Calculated properties

formula & system & method & remark & vibrational frequency in the harmonic approximation [cm⁻¹] & ω$_{harm}$ (D in place of H) [cm⁻¹] \\
\hline
(101)-oriented alpha-cristobalite SiO$_{2}$ with 4.9 Q3 Si-OH surface sites per nm² & band of the Si-O stretch of O bonded to Ru and Si (one mode per cell) at the reacting site before the step O-Ru(C5H5)* + H2O + H2O → O-Ru(OH)* + CpH + H2O (earlier: RuCp2 binds at O-H and loses Cp as CpH), A$_{cell}$ = 1.6 nm² & r²SCAN+rVV10 & such values missed their lab check in r2SCAN+rVV10 & 1016 & 1014 \\